First-principles data

[PET-OMat-S (machine-learned potential)] MnFeSi2 (space group P4/mmm), Ru substituting for Fe, 1 in 8: substitution energy = -0.03 eV